Calculated properties

According to DFT-HSE06, the (110) surface of HfTiTaPd (P4mm) (11.4 Å film) has a density of electronic states g(E) within roughly 0.2 eV on either side of the Fermi level of 0.749 states/eV per atom.

At the DFT-HSE06 level, the (100) surface of ScGeTaO6 (P42nm, tetragonal) (4.6 Å film) shows an E_vac − E_VBM of 9.00 eV.

According to DFT-r2SCAN, Sc3Sb2Te (C2/m, monoclinic) has an a-axis lattice constant of 7.202 Å, a b-axis length of 12.49 Å, a c-axis length of 4.162 Å, a volumetric mass density of 5.500 g/cm3, an average nearest-neighbor distance of 2.911 Å and a conventional unit-cell parameter β of 125.3 degrees.

According to DFT-PBEsol, the neutral S vacancy in Zn4STe3 (P1, triclinic) (32-atom cell, from the pure elements) has a defect formation enthalpy ΔHf of 3.32 eV.

At the r²SCAN+D3(BJ) level, a sheet of Sb2SeTe2 (P2/m) (1 layer) shows an E_vac − E_VBM of 5.24 eV.

According to DFT-HSE06, the (11-20) surface of CoNiCu2 (R-3m) (3.7 Å film) (remark: doubtful: the cells may be in different spin or electronic states, so their differences needn't come from the stated change) has a net magnetization of 0.74 Bohr magnetons per atom.

According to SOGGA, HfTi2N2 (Immm, orthorhombic) (remark: doubtful: it includes the strain energy of another functional's geometry) has an E_f of -1.72 eV atom⁻¹.

At the DFT-HSE06 level, Ta5W2CN6 (P3m1, trigonal) shows an E_f of -0.79 eV atom⁻¹.